Computed values

Task: estimate the SOGGA result for Ga₃In₂Sb₅ in I4̄m2 (remark: doubtful: it includes the strain energy of another functional's geometry).
Answer: formation energy -0.04 eV per atom

Task: estimate the HSEsol result for Sr₅N₂Se₂(100) in C2/m (11.5 Å thin film) (remark: doubtful: it includes the strain energy of another functional's geometry).
Answer: surface energy 0.43 J/m²

Task: estimate the r²SCAN result for B substituting for N in Zr8C5N3 in R-3m (1 in 6).
Answer: lattice constant a 6.627 Å, lattice constant c 16.22 Å, mean distance from the doped site to its 6 nearest neighbours 2.362 Å and change in volume per atom 1.207 %

Q: What does rVV10 give for Mn substituting for Rh in RhTeBr in P3m1 (1 in 9)?
A: The substitution energy is 0.33 eV.

Task: estimate the r²SCAN result for a (100) film of KMnF3 (about 9 Å thick, with Cl for the outermost F).
Answer: electron affinity 3.31 eV

Task: estimate the r²SCAN result for AuPtNb(001) in Cmcm (11.6 Å thin film).
Answer: mean distance to the nearest neighbour 2.775 Å, distance between the film's outermost nuclei 9.898 Å and shortest distance between two atoms 2.731 Å

Task: estimate the SevenNet-l3i5 (machine-learned potential) result for Ti₂La₄N₄Te₃S in Amm2.
Answer: shear modulus (Hill average) 35.78 GPa, Young's modulus (Hill average) 88.87 GPa, highest zone-centre vibration of the computed cell 584.0 cm⁻¹, energy of mixing from La2TiN2S2 and La2TiN2Te2 in the I4/mmm structure 12.86 meV/atom, Poisson's ratio (Hill average) 0.242 and longitudinal speed of sound in a polycrystal 4.088 km/s

Task: estimate the r²SCAN+D3(BJ)-ATM result for a neutral C interstitial (Cᵢ) in Ga₂Ti₆C in P4/mmm (simulation box of 36 atoms).
Answer: density of states within about 0.4 eV of the Fermi level 0.812 states/eV per atom

Task: estimate the GGA-PBEsol result for a neutral O interstitial (Oᵢ) in Sn₂CdPb₃Te₆ in Pm (simulation box of 24 atoms).
Answer: largest shift of a host atom 0.628 Å

Q: What does HSE give for substitutional Li on the Zn site (Li_{Zn}) in ZnAgSrSi₂ in I4̄m2 (1 of 5 replaced)?
A: The density of states within about 0.4 eV of the Fermi level is 0.206 states/eV per atom.

Task: estimate the r²SCAN result for the (10-10) surface of Ti3Pd4In2 in P-3m1 (11.5 Å film).
Answer: surface energy 1.58 J/m²

Task: estimate the r²SCAN result for Ta₃S₂ in I4/mmm.
Answer: density of states within about 0.4 eV of the Fermi level 0.469 states/eV per atom

Q: What does r²SCAN give for Ca₅Sr₄Ba₄(101) in I4/m (5.5 Å thin film)?
A: The mean distance to the nearest neighbour is 3.956 Å, the distance between the film's outermost nuclei is 4.912 Å and the shortest distance between two atoms is 3.857 Å.

Q: What does HSE give for a neutral Ga-site vacancy (V_{Ga}) (3-fold site) in Ga₃Mo in P4₂/mnm (gallium-rich, 32 atoms/cell) (remark: doubtful: it includes the strain energy of another functional's geometry)?
A: The formation energy is 2.99 eV.

Q: What does HSE give for the (100) surface of Rb2NbO3F in I4mm (8.0 Å film)?
A: The theoretical band gap is 4.54 eV.

Q: What does r²SCAN give for In substituting for Sr in SrCu2O2 in I41/amd (1 in 6)?
A: The theoretical widest gap near the Fermi level is 1.961 eV and the theoretical gap between filled and empty levels is 0.000 eV.
Experimentally, SrCu2O2 (I41/amd) has a band gap of 3.2 eV (p-type).